First-principles data

## C11b WSi2 with Sn substituted on W sites at the (114)[1-10] symmetric tilt grain boundary, W substitutional site, 2.5 Å off the boundary plane, 1 solute/0.82 nm²
DFT-r2SCAN results
remark: not checked against measurements
ΔE_seg from a substitutional site in bulk WSi2 (negative = attractive): -1.69 eV